Calculated properties

CaPb$_{3}$Ag$_{4}$Bi$_{4}$ (Cm) was studied in HSE06 (remark: doubtful: it includes the strain energy of another functional's geometry), where its ΔE$_{f}$ equals -0.12 eV per atom.

Within HSE06, BaAuSbSe$_{3}$ (P2$_{1}$/m) (remark: doubtful: it includes the strain energy of another functional's geometry) is found to have a ΔE$_{f}$ of -0.84 eV per atom.

Within WC, VFe$_{4}$AlSi$_{2}$ (R$\bar{3}$m) (remark: doubtful: it includes the strain energy of another functional's geometry) is found to have a ΔE$_{f}$ of -0.56 eV per atom.

Within PBEsol, Ru5CoAl6 (Cmmm) is found to have a ΔE$_{f}$ of -0.63 eV per atom.

Within HSE06, IrPdPtAgO$_{6}$ (R3) is found to have a ΔE$_{f}$ of -0.21 eV per atom.

Within HSE06, Sr$_{2}$PdO$_{4}$ (Pbam) is found to have a ΔE$_{f}$ of -1.78 eV per atom.

YFeSi (P4/nmm) was studied in AM05 (remark: doubtful: it includes the strain energy of another functional's geometry), where its ΔE$_{f}$ equals -0.71 eV per atom.

Zr$_{2}$NbPd (P4/mmm) was studied in r2SCAN, where its ΔE$_{f}$ equals -0.35 eV per atom.